Computed values

- hexagonal La2O3 (P-3m1), Si on La's site next to interstitial H, charge +2: r2SCAN (remark: such values missed their lab check, which had only other elements) La 3d initial-state CLS (binding-energy scale, perfect-crystal reference) of one atom at a distance of 3.2 Å from the defect centre 0.41 eV, La 3d initial-state CLS (binding-energy scale, perfect-crystal reference) of one atom at a distance of 3.3 Å from the defect centre 0.39 eV, initial-state La 3d core-level binding-energy shift relative to the perfect crystal, averaged over 2 atoms 3.6 Å from the defect center 0.23 eV, initial-state La 3d core-level binding-energy shift relative to the perfect crystal, averaged over 2 atoms 3.9 Å from the defect center 0.32 eV, initial-state ΔE$_{B}$(La 3d), defective minus perfect crystal, for a single atom 4.6 Å from the defect centre (lower signed value of 2 site types there) 0.27 eV, La 3d BE shift vs. defect-free bulk in the initial-state approximation (single atom 4.6 Å from the defect centre, higher-valued of 2 environments at this distance) 0.40 eV